DFT results

At the HSE06 hybrid DFT level, a (110)-oriented surface of YBO3 (#63) (outermost layer O, subsurface B and Y2BO5, from the bulk band edges) shows a CBM depth below vacuum of 0.13 eV.

According to r2SCAN meta-GGA, a (01-12)-oriented surface of BaNb2V2O11 (#166) (outermost layer half a plane of O, subsurface O, from the bulk band edges) has a CBM depth below vacuum of 6.47 eV.

According to HSE06 hybrid DFT, a (0001)-oriented surface of BiTiTaO6 (#163) (outermost layer half a plane of Bi, subsurface 3 O, from the bulk band edges) has a CBM depth below vacuum of 2.33 eV.

According to HSE06 hybrid DFT, a (0001)-oriented surface of SrSiTeO6 (#149) (outermost layer half a plane of Sr, subsurface 3 O, from the bulk band edges) has a CBM depth below vacuum of -0.23 eV.